formula	symmetry	case	theory	remark	isotropic hyperfine constant a of yttrium-89 [MHz]	⁸⁹Y dipolar hyperfine coupling constant T (A∥ = A_iso + 2T) [MHz]
cubic Y2O3	Ia-3	Zn on Y's site, charge -2, spin 1/2, on the Y site with 6 O at a mean 2.28 Å, about C1 symmetry, nucleus: Y with 6 O at 2.25 to 2.36 Å, 3.15 Å from the atom with the most spin	DD-PBE0 on HSE06 geometries	this charge is never the stable one; the isotropic part lacks core polarization	-18.5	-2.34